First-principles data

The Zr-Mg pair (Zr$_{\mathrm{Si}}$–Mg$_{\mathrm{Si}}$) in low quartz (SiO$_{2}$) (charge state -2) was studied in r²SCAN (remark: such values missed their lab check), where its initial-state O 1s binding-energy shift from the perfect crystal (one atom 1.0 Å from the defect's centre) equals -3.75 eV, its initial-state O 1s binding-energy shift from the perfect crystal (one atom 2.2 Å from the defect's centre) equals -3.70 eV, its initial-state O 1s binding-energy shift from the perfect crystal (one atom 2.6 Å from the defect's centre) equals -2.39 eV, its initial-state O 1s binding-energy shift from the perfect crystal (one atom 2.7 Å from the defect's centre) equals -3.87 eV, its initial-state O 1s binding-energy shift from the perfect crystal (one atom 3.0 Å from the defect's centre) equals -2.23 eV and its initial-state O 1s binding-energy shift from the perfect crystal (one atom 3.1 Å from the defect's centre) equals -3.81 eV.
Within r2SCAN+rVV10, ZrO$_{2}$ in the antipolar Pbca structure, dual-substituted on the cation sublattice with 3.12% Ge and 3.12% Ti (zero external stress, random alloy modelled by one Zr$_{30}$GeTiO$_{64}$ SQS) is found to have an effective coordination number of Ge of 5.8, a mean bond length of Ge of 1.952 Å, an effective coordination number of Zr of 6.8, a mean bond length of Zr of 2.146 Å, an effective coordination number of Ti of 6.2 and a mean bond length of Ti of 2.035 Å.
a substrate-free Hf$_{0.5}$Zr$_{0.5}$O$_{2}$ film 6 cation layers thick, cut parallel to the ($\bar{1}$11) plane of the monoclinic P21/c crystal (layer-ordered Hf/Zr, no adsorbates, 1 Mg on Hf sites with 1 O vacancy per 44 Å² cell, dopants in the middle layers) was studied in one-shot HSE06 on r2SCAN+rVV10 orbitals and geometries (remark: not checked against measurements; the k-mesh can miss a band edge), where its ionisation energy (face with the higher vacuum level) equals 7.59 eV, its ionisation energy (face with the lower vacuum level) equals 7.41 eV, its electron affinity (face with the higher vacuum level) equals 2.83 eV, its electron affinity (face with the lower vacuum level) equals 2.66 eV and its theoretical band gap (counting any surface states) equals 4.8 eV.
the gas-phase proton-transfer reaction RuCl4 + H2O2 → Ru(OOH)Cl3 + HCl was studied in ωB97X-D3(BJ) (remark: a ground state's spin is unsure), where its reaction entropy at 298 K and 1 bar equals -4.7 J/(mol K) and its zero-point contribution to the reaction enthalpy equals -8.5 kJ/mol.
Mg solute atom in the Σ9 (114)/[1$\bar{1}$0] symmetric tilt GB of face-centred cubic Ir (Ir substitutional site, 0.5 Å off the boundary plane, 1 solute/1.25 nm²) was studied in r²SCAN (remark: this method missed its lab check), where its segregation energy from a substitutional site in bulk Ir (negative if bound) equals -0.30 eV.
The F-Sc pair (F$_{\mathrm{i}}$–Sc$_{\mathrm{Si}}$) in 4H-SiC in P6$_{3}$mc (most stable geometry for each charge state) was studied in DD-r2SCAN (remark: not checked against measurements), where its lowest principal value of the elastic dipole (positive if it expands the crystal) (charge -2, Fermi level at the valence band top) equals 22.3 eV, its middle principal value of the elastic dipole (positive if it expands the crystal) (charge -2, Fermi level at the valence band top) equals 26.1 eV and its highest principal value of the elastic dipole (positive if it expands the crystal) (charge -2, Fermi level at the valence band top) equals 30.9 eV.
An O atom (bonded to 3 Ga; 3.07 Å from the defect) at an O vacancy holding one H (charge -1; as H on metal; the missing O was bonded to 1 In and 2 Ga; nearest metals In at 1.8 Å, Ga at 2.0 Å, Ga at 2.2 Å, Ga at 3.3 Å and Ga at 3.5 Å) in amorphous In-Ga-O with In:Ga = 1:5 was studied in HSE06 on r2SCAN geometries (remark: such values missed their lab check; a learned potential made the glass; metals trap two of the electrons, and in HSE06 such forms are almost never as stable as charge +1), where its quadrupole coupling C_Q of ¹⁷O equals 5.21 MHz.
cadmium-doped ZnO, hexagonal BN-like polymorph with planarity enforced, 8.33% cation-site doping (pinned to the wurtzite polymorph's (0001) surface mesh, biaxial in-plane strain of +2%, cation disorder from a single Zn$_{44}$Cd$_{4}$O$_{48}$ SQS) was studied in r2SCAN+rVV10 (remark: not checked against measurements), where its energy relative to the wurtzite film equals 146.6 meV per formula unit.
Within r²SCAN, GaAlAs$_{2}$ (P-4m2) with a substitutional Be concentration of 6.8×10²⁰/cm³ (6.25% of Al lattice sites) (ordered alloy, periodic dopants (q = 0, site sym. -42m), undoped r2SCAN cell) (remark: not checked against measurements) is found to have a mean nearest-neighbor distance of Be of 2.301 Å, a displacement of Be from the lattice site of 0.00 Å and a mean nearest-neighbor distance of the replaced atom in the undoped host of 2.454 Å.
Within optB88-vdW, rhombohedral Sb$_{2}$Te$_{3}$ in R$\bar{3}$m (tetradymite structure, shear strain on (0001) toward [1$\bar{1}$00] with the other five stress components relaxed) (remark: not checked against measurements) is found to have an engineering shear strain at the peak stress of 5.2 %.
Within rev-vdW-DF2, O$_{3}$/Nb(110), clean surface (coverage 0.81 per nm², reacted: split into 3 × O (on Nb), 2 O-O bonds opened) (remark: the same calculation in r2SCAN+rVV10 missed its lab check) is found to have a reactive adsorption energy from the gas (negative if exothermic) of -16.02 eV.
Within HSE06 ΔSCF on r2SCAN+rVV10 geometries, a Cl atom (in Cl3Si; bonded to Si; Cl-Si 2.01 Å; one of 2 alike) of the adsorbed product of the step Si2Cl6 → SiCl3* + SiCl3* (SiCl3 = trichlorosilyl) on bare r-TiO$_{2}$(110) (rutile phase) (θ = 0.87 nm⁻²) (remark: not checked against measurements; the product may have lower forms) is found to have a core-level Cl 2p3/2 binding-energy shift (relative to Cl bonded to Si in gaseous Si2Cl6) of -1.00 eV.